Calculated properties

Calculations on monoclinic RuIrCu$_3$Al$_5$ (No. 8) with vdW-DF-C09 yield a N(E) within ~0.2 eV of E$_F$ of 0.318 states/eV per atom.
Calculations on La6C2SnSb (Fm-3m) with HSE03 yield a volume of 28.1 Å^3/atom.